* wurtzite GaN in P63mc, Mn on Ga's site next to interstitial Li, charge 0, spin 5/2, about Cs symmetry, nucleus: Ga with 4 N at 1.93 to 1.96 Å, 3.14 Å from the atom with the most spin, mean of 2 alike: HSE06 hybrid DFT (remark: the isotropic part lacks core polarization) A$_{iso}$(⁶⁹Ga) 6.62 MHz, Ga-69 dipolar hyperfine constant A$_{dip}$ (A∥ = A$_{iso}$ + 2A_dip) 0.59 MHz